First-principles data

TASK run on a Si dangling bond (backed by three C) with B in place of the Si near the interface of nitrided SiO2 on the polar faces of 4H-SiC, 0.7 Å into the 4H-SiC from interface 1, the Si face, (0001), of 4H-SiC against nitrided SiO2 (remark: one site in one model; one charge is only metastable; the same calculation in HSE06 missed its lab check) finished: (0/-1) charge transition level above the VBM of 4H-SiC = 3.05 eV, (-1/-2) charge transition level above the VBM of 4H-SiC = 3.50 eV